DFT results

Calculations on the W$_{In}$–V$_{Zn}$ center in monoclinic IGZO (InGaZnO$_{4}$) (P2/m) (Ga and Zn ordered in rows, charge 0, spin 1/2, on the In site with 6 O at a mean 2.19 Å, about C1 symmetry, nucleus: In with 6 O at 2.16 to 2.21 Å, 3.48 Å from the atom with the most spin) with PBEsol on HSE06 geometries (remark: sensitive to the k-mesh) yield a ¹¹⁵In nuclear quadrupole coupling constant of 156 MHz and an atomic spin population (Voronoi partitioning) of 0.006 electrons.

Calculations on the Al$_{In}$–Mo$_{In}$ center in cubic indium oxide (charge +1, spin 1, on the In site with 6 O at a mean 2.18 Å and the In site with 6 O at a mean 2.19 Å, about C1 symmetry, nucleus: In with 6 O at 2.13 to 2.28 Å, 3.31 Å from the atom with the most spin) with DD-PBE0 on HSE06 geometries yield a ¹¹⁵In nuclear quadrupole coupling constant of -132 MHz and an atomic spin population (Voronoi partitioning) of 0.007 electrons.